* zinc(II) oxide (ZnO), tellurium incorporated on the oxygen sublattice (TeO), overall spin moment 0 μB when the defect charge is +2, 1 μB when it is +1: HSE (remark: a lower electronic state was found; one vibration describes it poorly; from an extrapolated curve; such barriers missed their lab check, and real ones can be far lower) electron capture barrier Eb (classical, CCD, initial charge state q = +2) 0.00 eV, nonradiative electron capture barrier in the Marcus approximation, charge state +2 before capture 0.00 eV, Marcus barrier height for hole trapping at the defect with charge +1 0.10 eV
* bixbyite indium sesquioxide, oxygen-hydrogen pair (O_i–H_i), net magnetization 1 μB (q = +2), 0 μB (q = +1), metastable geometry for q = +1: HSE (remark: the pair isn't bound at some charges; such barriers missed their lab check, and real ones can be far lower) electron capture barrier Eb (classical, CCD, initial charge state q = +2) 0.02 eV
* monoclinic hafnium dioxide, silicon-carbon pair (SiHf–CO), at the O site with 4 Hf neighbors (average distance 2.20 Å), spin moment 1 μB in the +1 charge state and 0 μB in the 0 charge state: HISS (remark: it has rearranged away from the named sites; one charge is never the lowest (negative U); such barriers missed their lab check, and real ones can be far lower) electron capture barrier Eb (classical, CCD, initial charge state q = +1) 0.27 eV, nonradiative electron capture barrier in the Marcus approximation, charge state +1 before capture 0.21 eV
* monoclinic gallia, vacancy-calcium pair (VGa–CaGa), Ga sites: CN = 4 to O, d_avg = 1.84 Å, and CN = 6 to O, d_avg = 2.00 Å, M = 2 μB (q = 0), 1 μB (q = -1): HISS (remark: the same atoms are lower as another defect; such barriers missed their lab check, and real ones can be far lower) electron capture barrier Eb (classical, CCD, initial charge state q = 0) 0.42 eV, nonradiative electron capture barrier in the Marcus approximation, charge state 0 before capture 0.47 eV
* rutile titania, tantalum incorporated on the titanium sublattice (TaTi), overall spin moment 0 μB when the defect charge is +1, 1 μB when it is 0: DD-r2SCAN (remark: depends on the cell's size; the host also self-traps holes; such barriers missed their lab check, and real ones can be far lower) classical hole capture barrier at charge 0 from the configuration coordinate diagram 1.59 eV
* wurtzite GaN (P63mc), Ca on Ga's site next to P on N's site, net spin 0 μB at charge +3 and 1 μB at charge +2, in a metastable form at charge +2: r²SCAN (remark: it has rearranged away from the named sites; one charge is never the lowest (negative U); the same atoms are lower as another defect; one vibration describes it poorly; such barriers missed their lab check, and real ones can be far lower) classical hole capture barrier at charge +2 from the configuration coordinate diagram 1.00 eV
* gallium(III) arsenide (GaAs), antimony incorporated on the gallium sublattice (SbGa), overall spin moment 0 μB when the defect charge is +2, 1 μB when it is +1: DD-r2SCAN (remark: from an extrapolated curve; such barriers missed their lab check, and real ones can be far lower) electron capture barrier Eb (classical, CCD, initial charge state q = +2) 0.34 eV
* 4H-SiC (P63mc), Sc on Si's site next to interstitial C, on the quasi-cubic site of Si, net spin 0 μB at charge +1 and 1 μB at charge 0: DD-r2SCAN (remark: from an extrapolated curve; such barriers missed their lab check, and real ones can be far lower) electron capture barrier Eb (classical, CCD, initial charge state q = +1) 0.57 eV, classical hole capture barrier at charge 0 from the configuration coordinate diagram 0.38 eV